DFT results

With r²SCAN-D4//ωB97X-D3(BJ), we obtain for the gas-phase ion-pair formation e⁻ + Mg(NMe2)2 → Mg(NMe2)⁻ + NMe2⁺ (rearranged) + e⁻ (remark: not checked against measurements) a 0 K thermochemical limit for the reaction of 7.47 eV.
With PBEsol ΔSCF on r²SCAN+rVV10 geometries, we obtain for an O atom (in C2H7O3Sn; bonded to H and Sn) of the adsorbed product of the step O-Sn(OMe)3* + H2O → O-Sn(OH)(OMe)2* + MeOH (earlier: Sn(OMe)4 monomer binds at O-H and loses OMe as MeOH) on am-InGaZnO4 with a surface OH concentration of 6.9 per nm² (coverage = 0.86/nm2) (remark: not checked against measurements; one small patch, and a learned potential made the glass; the surface is metastable, as it has a lower form; the product may have lower forms) an EB(O 1s) − EB(O 1s of O bonded to 2 H in gas-phase H2O) of -3.18 eV.
Calculations on a bilayer of GaSe-type GaInS2 (S-Ga-In-S from the bottom) on PtSe2 in AbC AccA stacking (sites lettered from the bottom, anions in capitals, strained to a common lattice) with HSE06-D3(BJ) on r²SCAN+rVV10 geometries (remark: not checked against measurements) yield an electrostatic potential of the top vacuum region relative to the bottom one of -323.9 mV.
With LAK on r²SCAN geometries, we obtain for a Zn atom (bonded to 4 O; 2.03 Å from the defect) at an O vacancy (charge +2; the missing O was bonded to 1 Ga and 3 Zn; nearest metals Zn at 2.0 Å, Zn at 2.1 Å, Zn at 2.1 Å, Ga at 2.5 Å and Zn at 3.2 Å) in a-InGaZnO (In:Ga:Zn = 1:3:6) (remark: such values missed their lab check; a learned potential made the glass) a zinc-67 quadrupolar coupling C_Q of 20.6 MHz.